According to HSE06 hybrid DFT, a substitutional Si impurity at the Ge site (Si_{Ge}) in a-Ge–O (33.3 at.% Ge and 66.7 at.% O) (mean over sites) (remark: this method failed its lab check; a learned potential made the glass; the carrier often lies away from the defect; often metastable) has an ε(0/2-) − Ev of 5.18 eV and an Ec − ε(0/2-) of 0.04 eV. According to HSE06 hybrid DFT, a substitutional Mo impurity at the Sn site (Mo_{Sn}) in a-Sn–O (33.3 at.% Sn and 66.7 at.% O) (mean over sites) (remark: this method failed its lab check; a learned potential made the glass; often metastable) has an ε(+/0) − Ev of 2.88 eV and an Ec − ε(+/0) of -0.60 eV. According to r2SCAN meta-GGA, a substitutional Y impurity at the La site (Y_{La}) in a-La–Al–O (20 at.% La, 20 at.% Al and 60 at.% O) (mean over sites) (remark: the same calculation in HSE06 failed its lab check; a learned potential made the glass) has an ε(+/0) − Ev of 0.20 eV and an ε(0/-) − Ev of 4.02 eV. According to r2SCAN meta-GGA, a H interstitial (H_{i}) in a-Nb–O (28.6 at.% Nb and 71.4 at.% O) (mean over sites) (remark: the same calculation in HSE06 failed its lab check; a learned potential made the glass) has an ε(+/0) − Ev of 3.29 eV, an ε(0/-) − Ev of 3.20 eV and an ε(+/-) − Ev of 3.27 eV.